Calculated properties

According to r2SCAN, the (130) facet of LaGeBi (#63) has a specific surface energy of 0.7 J/m2.